First-principles data

We ran TASK on BeInSiN3 [Cc] and found that its calculated TASK band gap indirectness (E_dir − Eg) is 0.24 eV.